Simulation summary

tetragonal Pb<sub>4</sub>GeS<sub>3</sub>Se<sub>2</sub> (I4mm) by r2SCAN -> atomic volume 27.0 Å3/atom
tetragonal In<sub>2</sub>Cu<sub>2</sub>IrPdZr<sub>2</sub> (P-4m2) by r2SCAN -> atomic volume 17.0 Å3/atom
CrCoPd2 (P4/mmm) by MACE-MPA-0 (machine-learned potential) -> atomic volume 14.0 Å3/atom
orthorhombic PbCdAg<sub>2</sub>S<sub>2</sub>Se<sub>2</sub> (Fmm2) by optB88-vdW -> atomic volume 27.6 Å3/atom